HfTiO4 (Pmmm), -1.2% uniaxial strain along [100]
functional: r²SCAN
harmonic average of the effective mass of holes over crystal directions: 2.283 m_e
elastic strain energy: 2.155 meV/atom
σ (uniaxial, tension positive): -4.887 GPa

HgS6Zn5 (P3m1, No. 156)
functional: GGA-PBE
average volume per atom: 21.2 Å3/atom

Al2O4Zn spinel
functional: GGA-PBEsol
remark: doubtful
harmonic average of the effective mass of holes over crystal directions: 0.863 m_e

Cu3Li4NbO8 (C2/m, No. 12), +3% (001) biaxial strain
functional: GGA-PBEsol
first-shell O bond distance (max.): 2.212 Å
out-of-plane strain ε_⊥ for the (001) orientation: -1.681 %

Cu2P2Zn (I4/mmm, No. 139), cell parameters taken from LiCu2P2
functional: GGA-PBEsol
out-of-plane (c-axis) ρλ product: 17.17 10⁻¹⁶ Ω m²

MoSn2 (P6422)
functional: GGA-PBE
ΔE_f: 0.20 eV/atom

CoNi6Pt7 (C2/m, No. 12), +0.5% uniaxial strain parallel to [001]
functional: EAM (force field)
elastic strain energy: 0.140 meV/atom
σ (uniaxial, tension positive): 0.695 GPa

NbTaW2 (C2/m, No. 12), C2/m atomic arrangement with 44% mixed pairs
functional: GGA-PBE
density of states N(E) averaged over approximately E_F ± 0.4 eV: 0.719 states/eV per atom